DFT results

Lu2ZrO5 (space group C2/c, No. 15) by DFT-r2SCAN => formation energy -3.77 eV/atom
Ti2Nb2N3 (space group I4/mmm, No. 139) by DFT-r2SCAN => formation energy -1.49 eV/atom
ordered Mg0.5Hg0.5Te (space group C2/m, No. 12) by DFT (LDA) (remark: doubtful: it includes the strain energy of another functional's geometry) => formation energy -0.39 eV/atom
cubic monocalcium silicate perovskite by DFT-r2SCAN => formation energy -3.08 eV/atom; vs experiment: CaSiO3 (phase not stated): formation enthalpy = -3.283 eV/atom (298 K)